Computed values

Calculations on *Mo(CH₃)F₄ + *H → *MoF₄ + *CH₄ on Mo(110) with rev-vdW-DF2 (remark: this method puts whole depositions too far uphill) yield a surface reaction energy ΔE, each adsorbate in its own cell of -0.08 eV.

Calculations on the reaction O-H* + SiMe3(OEt) → O-SiMe2(OEt)* + CH4 (first ligand exchange) on amorphous SiO₂ with 4.1×10¹⁴ OH/cm² (1.45 nm² cell) with r2SCAN+rVV10 (remark: not checked against measurements; one patch of a glass that a learned potential made) yield an adsorption energy before reaction (negative if bound) of -1.06 eV, an E_rxn (separated products vs. separated reactants) of -1.68 eV, a ΔE_rxn from the separated reactants to the separated products, at the most favourable site found of -2.19 eV, an E_rxn with the gaseous product still adsorbed, relative to the separated reactants of -1.82 eV and a desorption energy of the gaseous product of 0.14 eV.

Calculations on HfO₂, tetragonal, S.G. P42/nmc, 6.25% of cation sites occupied by Te (stress-free, one quasi-random Hf30Te2O64 cell) with r2SCAN+rVV10 (remark: the tetragonal cell is distorted, and is tetragonal only on average) yield an average AIM (Bader) charge of Te of 2.48 e, an average AIM (Bader) charge of Hf of 2.73 e and an average AIM (Bader) charge of O of -1.36 e.

Calculations on the etch step (*N)2(*NH)SiF + MeOH(g) → (*N)2SiF(OCH3)···*NH2 (MeOH adding across the Si-N back bond (to *NH)) on β-Si3N4(0001) with 6.0 NH2 and 6.0 NH per nm² (1.50 nm² cell) with transition-state theory on ωB97M-V//r2SCAN+rVV10 (remark: r2SCAN+rVV10 missed its lab check on barriers) yield a lg(r/s⁻¹) per free surface site at 25 °C, starting from the gas at a pressure of 1 Torr of -24.4, a lg(r/s⁻¹) per free surface site at 250 °C, starting from the gas at a pressure of 1 Torr of -13.5, a lg(r/s⁻¹) per free surface site at 600 °C, starting from the gas at a pressure of 1 Torr of -7.5, a lg(k/s⁻¹) at 25 °C, reactant already adsorbed of -20.8, a lg(k/s⁻¹) at 250 °C, reactant already adsorbed of -6.8 and a lg(k/s⁻¹) at 600 °C, reactant already adsorbed of 0.5.

Calculations on gaseous PdBr (name: palladium monobromide) with ωB97M-V//ωB97X-D3(BJ) (remark: not checked against measurements) yield a vertical electron affinity (VEA) of 2.03 eV, an adiabatic electron affinity (EA_a) of 2.07 eV and an anion vertical electron detachment energy (VEDE) of 2.08 eV.

With transition-state theory on PBEsol, we obtain for a single Ru adatom at a B step (with a triangular microfacet), with Ge in every third site of its edge, of Ru(0001) (remark: the same calculation in r2SCAN+rVV10 missed its lab check on barriers; the adatom is metastable, as it's lower once it enters or rearranges the surface; functionals disagree on its spin; the added element's arrangement is assumed) a jump rate per path over the step edge to the lower terrace at 25 °C of 7.9 s⁻¹, a jump rate per path over the step edge to the lower terrace at 100 °C of 1600 s⁻¹, a jump rate per path over the step edge to the lower terrace at 250 °C of 720000 s⁻¹ and a jump rate per path over the step edge to the lower terrace at 400 °C of 2.1e+07 s⁻¹.

With optB88-vdW//rev-vdW-DF2, we obtain for the acac-release step BH₂OC(CH₃)(CHC(CH₃)(O))* ⟶ acac* + BH₂* at the Ir(211) surface (acac: acetylacetonate) (remark: the same calculation in rev-vdW-DF2 missed its lab check; the barrier may be far too high, as the path may not begin at the reactant's lowest pose; the saddle is mainly another motion than the bond's breaking; further bonds break past the saddle) a transition-state energy relative to the gas-phase reactant of -1.71 eV.

With transition-state theory on r2SCAN+rVV10, we obtain for the reaction Mo(NtBu)2(NMe2)2 → Mo(NtBu)2(NMe2)* + NMe2* (Mo(NtBu)2(NMe2)2 = bis(tert-butylimido)bis(dimethylamido)molybdenum) at a full inhibitor layer of ethanol (bound by EtOH → C2H5O* + ½ H2; 6.7 per nm²), less one molecule per cell, on clean TiN(100) (1.78 nm² cell, gas at 10 Pa) (remark: not checked against measurements; with estimated vibrations) an Arrhenius activation energy at 250 °C, relative to the adsorbed state of 1.75 eV, a log10 of the attempt frequency for reaction from the adsorbed state in s⁻¹ at 250 °C of 8.6, a log10 of the forward rate constant from the adsorbed state (s⁻¹) at 250 °C of -8.3 and a log10 of the forward turnover frequency in s⁻¹ at 250 °C, neglecting the reverse reaction of -18.1.

Calculations on a single gas-phase pair of neutral Mg and Kr atoms (lowest electronic state found, relative to the separate atoms) with scalar-relativistic CCSD(T) (remark: not checked against measurements) yield an E_int at R = 0.2 Å of 8263.6 eV, an E_int at R = 0.25 Å of 5182.9 eV, an E_int at R = 0.3 Å of 3390.0 eV, an E_int at R = 0.35 Å of 2306.9 eV, an E_int at R = 0.4 Å of 1634.2 eV and an E_int at R = 0.45 Å of 1201.3 eV.

With RPBE//rev-vdW-DF2, we obtain for the reaction Rh(acac)(CO)2(g) + 3 NH3(g) → Rh(s) + 3 HCN(g) + 4 CO(g) + 13/2 H2(g) (acac: acetylacetonate) (remark: this method missed its lab check, putting depositions too far uphill) a reaction energy without zero-point or thermal corrections of 10.07 eV, a reaction free energy at 200 °C with each gas at 1 bar of 2.14 eV, a reaction free energy at 300 °C with each gas at 1 bar of 0.85 eV and a reaction free energy at 400 °C with each gas at 1 bar of -0.46 eV.

Calculations on an In atom (neighbours O at 2.10, 2.11, 2.15, 2.19 and 2.22 Å; nearest metal Ga at 3.01 Å; 7.28 Å from the defect) at an O vacancy holding one H (charge 0; as H on metal; the missing O was bonded to 1 Ga and 3 Zn; nearest metals Ga at 1.6 Å, Zn at 1.8 Å, Zn at 2.2 Å, Zn at 3.7 Å and Zn at 3.8 Å) in low-density non-crystalline InGaZnO₄ (mass density 4.75 g/cm³) with r2SCAN (remark: not checked against measurements; a learned potential made the glass; this method's Ga and In couplings were 30 to 70% too small in two measured radicals; the isotropic part lacks core polarization; this form is never the stable one in HSE06) yield a ¹¹⁵In Fermi contact hyperfine coupling of 108 MHz, an A_min(¹¹⁵In) (hyperfine principal value of smallest magnitude) of 106 MHz, an intermediate-magnitude principal value of the ¹¹⁵In hyperfine tensor of 106 MHz and an A_max(¹¹⁵In) (hyperfine principal value of largest magnitude) of 113 MHz.

Calculations on wurtzite Al₀.₆₇Sc₀.₃₃N co-doped with Mg (8.33% of cation sites) and Hf (8.33% of cation sites) (stress-free, one quasi-random Al24Sc16Hf4Mg4N48 cell) with r2SCAN+rVV10 (remark: not checked against measurements) yield an a-axis lattice constant of 3.354 angstrom and a unit-cell parameter c of 4.918 angstrom.